CaCdIn2 (P4/mmm); r²SCAN; calculated electronic band gap: 0.00 eV
(NH4)2Te (Fm-3m); HSE06; calculated electronic band gap: 3.69 eV